{"compound": "gaseous Si(iPr)3", "system": "name: triisopropylsilicon", "method": "binary-encounter-Bethe (BEB) theory on Hartree-Fock orbitals with an ωB97M-V threshold", "remark": "this method missed its lab check", "peak total electron-impact ionization cross section [Å²]": 27.8}
{"compound": "beta-Ga2O3", "system": "S_O-S_O associate, charge +1, spin 1/2, on the O site with 3 Ga at a mean 1.91 Å and the O site with 3 Ga at a mean 1.91 Å, about Ci symmetry, nucleus: O with 3 Ga at 1.84 to 1.95 Å, 3.14 Å from the atom with the most spin, mean of 2 alike", "method": "DFT-HSE06", "remark": "this charge is never the stable one", "principal ¹⁷O hyperfine value (smallest in size) [MHz]": -4.73, "principal ¹⁷O hyperfine value (middle in size) [MHz]": -4.79, "principal ¹⁷O hyperfine value (largest in size) [MHz]": -11.8, "core-polarization part of the isotropic ¹⁷O hyperfine coupling [MHz]": 1.77}
{"compound": "gaseous NiHBr", "system": "name: bromohydridonickel", "method": "binary-encounter-Bethe (BEB) theory on G0W0 levels//ωB97X-D3(BJ)", "remark": "not checked against measurements", "peak total electron-impact ionization cross section [Å²]": 7.96, "electron energy at the peak of the ionization cross section [eV]": 73}
{"compound": "O adatom on Si-terminated tetragonal WSi2(112) at an O precoverage of 12.1 nm⁻²", "system": "1.24 nm² of surface per periodic cell", "method": "rev-vdW-DF2", "remark": "the surface itself rearranges; the layer rearranges into a higher form than its reference, and a lower one may exist; may include a further rebuilding of the surface", "shortest bond from adsorbate O to surface Si [Å]": 1.69, "shortest bond from adsorbate O to surface W [Å]": 1.94}
{"compound": "Si3H8* → SiH3SiHSiH3* + H* on Cl-precovered, Si-terminated NiSi2(111) (8.7 Cl/nm²)", "system": "1.15 nm² of surface per periodic cell", "method": "rev-vdW-DF2", "remark": "this method missed its lab check on clean surfaces' barriers; the surface itself rearranges", "activation barrier from the adsorbed reactant [eV]": 1.73, "reverse activation barrier from the separately adsorbed products [eV]": 0.89, "energy of the transition state relative to the gas-phase reactant [eV]": 1.36, "energy of the transition state less that on the clean surface, both relative to the gas [eV]": 1.39}
{"compound": "clean Cu(111)", "system": "surface Cu atom (bonded to 9 Cu, and to Br of the adsorbate; 0.1 Å above the adsorbate-free surface's top heavy atom; one of 6 alike) beside reacted GaBr3 (split into BrGa (on Cu) and 2 × Br (on Cu)), coverage 1.14 × 10¹⁴ cm⁻²", "method": "r2SCAN ΔSCF on r2SCAN+rVV10 geometries", "remark": "its lab check passed, but had no case like this; other products may be lower", "core-level Cu 2p3/2 binding energy (from the Fermi level, calibrated to one measured line) [eV]": 932.59, "core-level Cu 2p3/2 binding-energy shift (relative to the substrate's own line) [eV]": -0.21, "initial-state part of the Cu 2p3/2 shift (relative to the substrate's own line) [eV]": -0.34, "final-state (screening) part of the Cu 2p3/2 shift (relative to the substrate's own line) [eV]": 0.13}
{"compound": "Ir(cyclo[C(CHCH3)CHCHCHCH])(cod) adsorbed on Ir(211)", "system": "cod: 1,5-cyclooctadiene", "method": "rev-vdW-DF2", "remark": "an adsorbate's ring lies on the surface, and has nearly left its metal", "net Bader charge on the adsorbate [e]": -0.35}
{"compound": "ZrHfO4", "space_group": "Pc", "system": "H_i-Ta_Hf associate, ordered phase of the alloy, minimum-energy defect configuration at each q", "method": "DFT-HSE06", "remark": "the supercell may bias an open shell's anisotropy; a charge isn't stable at this strain; not checked against measurements", "transition level above the valence band top at +2% biaxial strain in the (001) plane (0/-1) [eV]": 4.826}
{"compound": "m-HfO2", "system": "S_O-S_O associate, charge -1, spin 1/2, on the O site with 3 Hf at a mean 2.08 Å and the O site with 3 Hf at a mean 2.08 Å, about C1 symmetry, nucleus: Hf with 5 O at 2.08 to 2.38 Å and 2 S at 2.41 to 2.45 Å, with the most spin", "method": "DFT-HSE06", "remark": "hardly checked against measurements for such a metal; the orbital term is left out, and may be large; the isotropic part lacks core polarization", "principal ¹⁷⁷Hf hyperfine value (smallest in size) [MHz]": 28.1, "principal ¹⁷⁷Hf hyperfine value (middle in size) [MHz]": 29.1, "principal ¹⁷⁷Hf hyperfine value (largest in size) [MHz]": 56.8}
{"compound": "Hf on N's site in free-standing monolayer h-BN", "method": "DFT-HSE06", "remark": "the same atoms are lower as another defect; such values missed their lab check", "transition level above valence band (+1/0) [eV]": 1.39, "transition level relative to the vacuum level (+1/0) [eV]": -5.18, "transition level above valence band (0/-1) [eV]": 3.94, "transition level relative to the vacuum level (0/-1) [eV]": -2.63}
{"compound": "GaAs", "space_group": "F-43m", "system": "ordered alloy with Cd on 1 of 8 Ga sites, neutral Ga7CdAs8 cell of symmetry F-43m, in shear on (111) along [11-2], other stresses relaxed", "method": "RPBE", "true shear stress (at 1.4% shear strain) [GPa]": 0.29, "true shear stress (at 3.5% shear strain) [GPa]": 0.73, "true shear stress (at 7% shear strain) [GPa]": 1.44, "true shear stress (at 10.5% shear strain) [GPa]": 2.13, "true shear stress (at 14% shear strain) [GPa]": 2.74, "true shear stress (at 17.5% shear strain) [GPa]": 3.28}
{"compound": "amorphous In-Ga oxide (In:Ga = 2:1)", "system": "O atom (bonded to 3 In and 1 Ga; 3.44 Å from the defect) at interstitial H (charge -1; as H on metal; nearest metals In at 2.0 Å, In at 2.0 Å, Ga at 3.0 Å, Ga at 3.2 Å and In at 3.5 Å)", "method": "HSE06 on r2SCAN geometries", "remark": "such values missed their lab check; a learned potential made the glass; usually not the lowest form at this charge; includes a lasting rearrangement of the glass", "quadrupole coupling C_Q of ¹⁷O [MHz]": -3.81}
{"compound": "In-Ga-Zn oxide (amorphous, 3:1:2 metal atomic ratio)", "system": "O atom (bonded to 2 In and 1 Ga; 2.61 Å from the defect) at an O vacancy (charge 0; the missing O was bonded to 3 In and 1 Ga; nearest metals In at 1.9 Å, In at 2.1 Å, In at 2.3 Å, Ga at 2.9 Å and Zn at 3.3 Å)", "method": "DFT-r2SCAN", "remark": "not checked against measurements; a learned potential made the glass; with the core hole its sign may differ", "initial-state O 1s binding-energy shift (relative to its element's mean in the defect-free film) [eV]": 0.12, "initial-state O 1s binding-energy shift (relative to the same atom without the defect) [eV]": 0.15}
{"compound": "Si dangling-bond defect of the Si_2O≡Si type near the interface of HfSiO4 on Si(001)", "system": "0.7 Å into the Si from interface 1, the upper (001) face of Si against HfSiO4, total charge +1, reaction: Si-H + H on an anion → bare Si + H2", "method": "DFT-r2SCAN", "remark": "one path at one site in one model; the reactants have a lower arrangement; only H's modes are counted, with one too many at the saddle; the same calculation in HSE06 missed its lab check", "zero-point correction to the forward barrier (with hydrogen) [eV]": -0.110, "zero-point correction to the forward barrier (with deuterium) [eV]": -0.078, "zero-point correction to the reverse barrier (with hydrogen) [eV]": 0.051, "zero-point correction to the reverse barrier (with deuterium) [eV]": 0.036, "zero-point correction to the reaction energy (with hydrogen) [eV]": -0.161, "zero-point correction to the reaction energy (with deuterium) [eV]": -0.114}
{"compound": "gas-phase reaction of Ru(CH2CHCH2)2 with NH3 giving the oxidative-addition product RuH(CH2CHCH2)2(NH2)", "method": "PBE0-D3(BJ)//ωB97X-D3(BJ)", "remark": "the same calculation in ωB97M-V missed its lab check on activation energies", "activation enthalpy at 298 K (from separated reactants, singlet path) [kJ/mol]": 10.9}
{"compound": "IrO2", "space_group": "P4_2/mnm", "system": "Mg diffusion via vacancies, substitutional on the Ir site, paired with V_Ir", "method": "optB86b-vdW on r2SCAN geometries", "remark": "not checked against measurements; a structure wasn't relaxed in its final electronic state", "solute-vacancy binding energy (positive if they attract) [eV]": 0.01}
{"compound": "an extra Sn atom in amorphous Si2N2O", "system": "Fermi level at mid-gap", "method": "DD-PBE0 on r2SCAN geometries", "remark": "not checked against measurements; a learned potential made the glass; no lower charge was tried; the guest binds to a flaw of the glass in some cells", "most stable charge state [e]": 0.00}
{"compound": "gaseous Se(CF3)Cl", "system": "name: chloro(trifluoromethyl)selenium", "method": "binary-encounter-Bethe (BEB) theory on Hartree-Fock orbitals with an ωB97M-V threshold", "remark": "this method missed its lab check", "peak total electron-impact ionization cross section [Å²]": 10.3}
{"compound": "monoclinic ZrO2", "system": "Ti_Zr-La_Zr associate, charge -2, spin 1/2, about C1 symmetry, nucleus: La with 7 O at 2.27 to 2.48 Å, part of the defect, 3.8 Å from the atom with the most spin", "method": "DFT-HSE06", "net spin on the atom (in its Voronoi cell) [electrons]": 0.002, "net d spin on the atom (in its PAW sphere) [electrons]": 0.001}
{"compound": "4H-SiC", "system": "K_Si defect, 4H polytype, quasi-cubic (k) Si site, charge state +1, 2 unpaired electrons, no free-carrier scattering, 1×10²⁰ cm⁻³, 300 K, RTA", "method": "HSE06 (partly with r2SCAN force constants) + T-matrix and Boltzmann transport", "remark": "the same calculation in r2SCAN missed its lab check on dopants that give free carriers; the defect's scattering is probably a little low; leaves out scattering by the defect's spin or reorientation; from a small supercell, whose images affect the defect strongly", "phonon frequency (below which 50% of the heat is carried) [THz]": 2.6, "phonon mean free path (below which 50% of the heat is carried) [nm]": 1400}
{"compound": "reaction Hf(CH3O)(MeCp)2N* + H* → Hf(MeCp)2N* + CH3OH* on Hf/N-terminated HfN(100)", "method": "rev-vdW-DF2", "remark": "a much lower path may exist", "Hf-O distance in the transition state (breaking bond) [Å]": 2.74, "O-H distance in the transition state (forming bond) [Å]": 1.17, "magnitude of the transition state's imaginary frequency (rigid slab) [cm-1]": 837, "net Bader charge on the adsorbate in the transition state [e]": -0.79, "zero-point correction to the forward barrier [eV]": 0.02}
{"compound": "a-Al2O3 with OH coverage of 7.2 nm⁻²", "system": "surface Al atom (bonded to 5 O, and to O of the adsorbate; 1.8 Å below the adsorbate-free surface's top heavy atom) beside intact adsorbed 2,2,6,6-tetramethyl-3,5-heptanedione (enol), coverage 0.45 × 10¹⁴ cm⁻²", "method": "r2SCAN+rVV10", "remark": "one small patch, and a learned potential made the glass; the surface is metastable, as it has a lower form", "shortest bond length Al-O [Å]": 1.82, "longest bond length Al-O [Å]": 2.24, "bond length Al-O (to the adsorbate) [Å]": 1.89}
{"compound": "the reaction Ni(Me-amd)2(g) + 11 AlH(CH3)2(g) → NiAl3(s) + 2 Al(Me-amd)(CH3)2(g) + 6 Al(CH3)3(g) + 11/2 H2(g)", "system": "Me-amd: N,N'-dimethylacetamidinate", "method": "rev-vdW-DF2", "remark": "this method missed its lab check, putting depositions too far uphill", "electronic reaction energy [eV]": -10.57, "reaction free energy with each gas at 1 bar (200 °C) [eV]": -9.92, "reaction free energy with each gas at 1 bar (300 °C) [eV]": -9.86, "reaction free energy with each gas at 1 bar (400 °C) [eV]": -9.79}
{"compound": "a-InGaZnO4 with OH coverage of 6.9 nm⁻²", "system": "surface Ga atom (bonded to 4 O, and to N of the adsorbate; 0.8 Å below the adsorbate-free surface's top heavy atom) beside intact adsorbed Hf(NEtMe)4, coverage 0.43 × 10¹⁴ cm⁻²", "method": "r2SCAN on r2SCAN+rVV10 geometries", "remark": "one small patch, and a learned potential made the glass; the surface is metastable, as it has a lower form; at best metastable, as a reacted form is lower", "Bader charge of Ga (ground state) [e]": 1.89, "Bader charge of Ga (with the core hole, counting its charge) [e]": 2.26}
{"compound": "germanium (100) surface (2×1) whose dimers each carry one hydrogen atom and one OH group, with all the groups on the same side of the row", "system": "Cl atom (in Cl3Si; bonded to Si; one of 3 alike) of the adsorbed product of the step O-H* + SiCl4 → O-SiCl3* + HCl, coverage 0.78 × 10¹⁴ cm⁻²", "method": "PBEsol ΔSCF on r2SCAN+rVV10 geometries", "remark": "its lab check passed, but had no case like this; the product may have lower forms", "core-level Cl 2p3/2 binding energy (from the vacuum level of the adsorbate-free surface, calibrated to one measured line) [eV]": 204.99}
{"compound": "Al3InP4", "space_group": "P-43m", "system": "Co_Al defect, ordered alloy", "method": "r2SCAN with HSE06 band edges", "remark": "less sure for a partly filled d or f shell; the host's gap may be too narrow; this method missed its lab check", "transition level above valence band (+1/0) [eV]": 0.44, "transition level below conduction band (+1/0) [eV]": 1.97, "transition level above valence band (0/-1) [eV]": 0.74, "transition level below conduction band (0/-1) [eV]": 1.66}
{"compound": "H-terminated Si(001)-(2×1) slab with both in-plane lattice constants changed by −3.0%", "system": "neutral Al atom on Si's site, calculated in a cell of 2.22 square nanometers", "method": "RPBE//r2SCAN+rVV10", "remark": "r2SCAN+rVV10 missed its lab check", "segregation energy from the ninth atomic layer to the sixth atomic layer (negative if favourable) [eV]": -0.01, "segregation energy from the ninth atomic layer to the top atomic layer, with that site's H gone to the gas as ½ H2 (negative if favourable) [eV]": -0.09}
{"compound": "first transition state of Si-O bond breaking in the wet etching of SiO2 by aqueous OH⁻ (cluster model Si(OSiH3)F2-OSiH3)", "system": "1 further explicit water, etchant at 1 mol/L, associative path; at this point: Si-O forms and H transfer", "method": "ωB97M-V/SMD//B3LYP-D4", "Si-O Wiberg bond order (bond to the leaving group)": 0.77, "intrinsic atomic orbital charge on the central Si [e]": 2.05, "intrinsic atomic orbital charge on the leaving O [e]": -1.01, "Si-O Wiberg bond order (forming bond)": 0.09}
{"compound": "amorphous gallium-zinc oxide (5:1 Ga:Zn)", "system": "O atom (neighbours Ga at 1.81 Å (which has 4 O), Ga at 1.93 Å (5 O), Zn at 1.97 Å (4 O); 2.85 Å from the defect) at an O vacancy (charge +2; the missing O was bonded to 2 Ga and 1 Zn; nearest metals Ga at 1.6 Å, Ga at 2.4 Å, Zn at 2.8 Å, Ga at 3.4 Å and Ga at 3.6 Å)", "method": "r2SCAN with half a core hole", "remark": "such values missed their lab check; a learned potential made the glass", "shift of the onset of the O K-edge absorption (relative to the same atom without the defect) [eV]": 0.13, "shift of the centroid of the O K-edge absorption (relative to the same atom without the defect) [eV]": -0.11}
{"compound": "wurtzite AlN", "system": "Zr_Al-Ga_Al associate, charge 0, spin 1/2, about Cs symmetry, nucleus: Ga with 4 N at 1.92 to 1.96 Å, part of the defect, 3.32 Å from the atom with the most spin", "method": "DFT-HSE06", "remark": "the isotropic part lacks core polarization", "principal ⁶⁹Ga hyperfine value (smallest in size) [MHz]": 97.1, "principal ⁶⁹Ga hyperfine value (middle in size) [MHz]": 97.7, "principal ⁶⁹Ga hyperfine value (largest in size) [MHz]": 110}
{"compound": "*CH3CH2I → *CH3CHI + *H on CH2CHCHCH2*-precovered Ru(0001), 2.0 CH2CHCHCH2* nm⁻²", "system": "1.02 nm² of surface per periodic cell", "method": "optB88-vdW//rev-vdW-DF2", "remark": "not checked against measurements; an adsorbed state may be short-lived", "reaction energy (each species adsorbed separately) [eV]": 1.50}
{"compound": "Zn(C2H5)2* on W(110)", "method": "optB88-vdW//rev-vdW-DF2", "remark": "the same calculation in rev-vdW-DF2 missed its lab check on binding energies; some starts fell apart, so it may be short-lived", "harmonic free energy of adsorption at 10 Pa (200 °C) [eV]": -0.52, "harmonic free energy of adsorption at 10 Pa (300 °C) [eV]": -0.26, "harmonic free energy of adsorption at 10 Pa (400 °C) [eV]": 0.00}